First-principles data

According to r²SCAN+rVV10, rhombohedral CsNaSn₂O₃ (R32, no. 155) has a net spin moment of 0.00 μB per atom.
At the r²SCAN+rVV10 level, HfS2 (Fd-3m) shows a net spin moment of 0.00 μB per atom.
According to r²SCAN, orthorhombic Au₂Cd (Immm, no. 71) has a net spin moment of 0.00 μB per atom.
According to r²SCAN+rVV10, Pb2InSe2Br (P3m1) has a net spin moment of 0.00 μB per atom.
At the r²SCAN level, cubic Rh₃Pb₇ (Im3̄m, no. 229) shows a net spin moment of 0.00 μB per atom.
At the r²SCAN level, trigonal TiTeSe (P3m1, no. 156) shows a net spin moment of 0.00 μB per atom.
According to DFT-LDA, TlCa2SbTe4 (Cmmm) has a net spin moment of 0.00 μB per atom.
At the r²SCAN+rVV10 level, SrNCl (C2/m) shows a net spin moment of 0.07 μB per atom.